DFT results

HfO2: the (−111) surface of monoclinic HfO2 with 2 F, 2 N, 1 O and 1 H added, structure 6333c2 | DFT-r2SCAN | energy from the start: -10.23 eV
orthorhombic AlSrH5 (Ama2, No. 40) | DFT-HSE06 | calculated band gap: 4.27 eV
CsAu2Sn2 (P-3m1) | DFT-r2SCAN | density: 7.60 g/cm³ | cohesive energy: 3.02 eV/atom | states at Fermi level: 0.463 per eV per atom
trigonal RhRu2P2 (P-3m1, No. 164) | DFT-r2SCAN | density: 8.81 g/cm³ | energy above competing phases: -13 meV/atom | cohesive energy: 5.63 eV/atom | states at Fermi level: 0.24 per eV per atom